DFT results

| Compound | Space group | System | Theory | Remark | Result |
|---|---|---|---|---|---|
| the aqueous cleavage of the Si-Ge bond of Si(OSiH3)2(GeH3)-GeH3 (a cluster model of SiGe under its native oxide) by HF2⁻ | - | 3 further explicit waters, etchant at 1 mol/L, associative path | ωB97M-V/C-PCM//B3LYP-D4 | this method missed its lab check; the change with temperature is unreliable; ωB97M-V's barriers for Ge and SiGe are far above those from measured etch rates | lg(k/s⁻¹) per bond from Eyring theory at 80 °C and c(etchant) = 1 mol/L 3.3 |
| molybdenum (Mo) | Im-3m | Cl in an interstitial position (Cl<sub>i</sub>), another low-energy configuration, Cl with 6 neighboring Mo, 1.58 Å from the closest Mo site of the perfect crystal | r²SCAN | rough, from a coarse k-mesh | defect relaxation volume 18.8 Å^3 |
| In-Ga-Zn oxide (amorphous, 2:2:1 metal atomic ratio) | - | O atom (bonded to 2 In and 1 Ga at 1.92 to 2.17 Å), defect-free, melt-quenched sample 6 | r²SCAN with semicore states | such values missed their lab check; a learned potential made the glass | oxygen-17 quadrupolar coupling C_Q 4.86 MHz |
| low-density amorphous InGaZnO<sub>4</sub> (5.53 g/cm³) | - | Ga atom (with a share of the trapped electrons; neighbours O at 1.81, 1.85 and 1.89 Å; nearest metal Zn at 2.59 Å; 1.56 Å from the defect) at an O vacancy (charge 0; the missing O was bonded to 1 In, 1 Ga and 1 Zn; nearest metals Ga at 1.6 Å, In at 1.8 Å, Zn at 1.9 Å, Zn at 3.1 Å and Zn at 3.1 Å) | r²SCAN | such values missed their lab check; a learned potential made the glass; includes a lasting rearrangement of the glass; the sign means little, as η is near 1 | ⁷¹Ga quadrupolar coupling constant C_Q -14.7 MHz; electric field gradient asymmetry parameter 0.91 |